Calculated properties

Calculations on a (001) slab of orthorhombic Co3Cu2 [Immm] (6.3 Å thick film) with r²SCAN yield a magnetization M of 1.09 μB per atom.
With LDA, we obtain for a two-dimensional crystal of rhombohedral GeCr2SiSe6 [R3] (1-layer) a magnetization M of 0.60 μB per atom.
With PBEsol, we obtain for the (110) surface of VCo2Al [Fm-3m] (6.0 Å film) a magnetization M of 0.02 μB per atom.
With PBE, we obtain for a (10-10) slab of trigonal Mn3Ni6InGa2 [P-3m1] (7.2 Å thick film) a magnetization M of 1.09 μB per atom.
With PBE, we obtain for orthorhombic Co3Pd [Pmmm] a magnetization M of 1.38 μB per atom.
Calculations on a (110) slab of orthorhombic FeCoPt2 [Pmmm] (6.5 Å thick film) with BLYP yield a magnetization M of 1.43 μB per atom.
With PBEsol, we obtain for cubic V4GaS8 [F-43m] a magnetization M of 0.38 μB per atom. As measured, it has a saturation moment per atom of 0.062 μB.
Calculations on AlCo3 [Pm-3m] with MS2 yield a magnetization M of 1.04 μB per atom.